First-principles data

Sn substituting for Al (next to 8 Al and 4 Ti) in TiTaAl4 [I-4m2] (1 in 16) was studied in DFT-r2SCAN, where its cell parameter a equals 3.972 angstrom, its unit cell dimension c equals 24.49 angstrom, its average distance from the dopant site to its 12 nearest neighbors equals 2.854 angstrom and its relative change in volume per atom equals 1.964 %.

Within DFT-r2SCAN, Ag substituting for Au in Pd2NiAu [#123] (dopant: Ag, 12.5%) is found to have a cell parameter a of 2.816 angstrom, a unit cell dimension c of 7.363 angstrom, an average distance from the dopant site to its 12 nearest neighbors of 2.843 angstrom and a relative change in volume per atom of 0.071 %.

Within DFT-PBEsol, In2BNP2 [#156] is found to have a cell parameter a of 3.598 angstrom and a unit cell dimension c of 9.201 angstrom.

Hf substituting for Sc in Sc2TiRh5B2 [#127] (1 of 8 replaced) was studied in DFT-r2SCAN, where its cell parameter a equals 9.255 angstrom, its unit cell dimension c equals 3.132 angstrom, its average distance from the dopant site to its 17 nearest neighbors equals 2.940 angstrom and its relative change in volume per atom equals 0.209 %.

Sb substituting for S in Rb2TaSCl5 [#107] (1 of 4 replaced) was studied in DFT-r2SCAN, where its cell parameter a equals 7.124 angstrom, its unit cell dimension c equals 10.47 angstrom, its ⟨d_NN⟩ at the dopant site equals 2.640 angstrom and its relative change in volume per atom equals 2.812 %.

Within DFT-r2SCAN, SrMg2PtIn [#107] is found to have a cell parameter a of 4.429 angstrom and a unit cell dimension c of 12.61 angstrom.

Within DFT-r2SCAN, Pt5Cu3 [P1] is found to have a cell parameter a of 4.688 angstrom, a b-axis length of 4.691 angstrom and a unit cell dimension c of 5.410 angstrom.

Within DFT-r2SCAN, TaNb5As3P3 [#44] is found to have a cell parameter a of 3.375 angstrom, a b-axis length of 3.413 angstrom and a unit cell dimension c of 34.87 angstrom.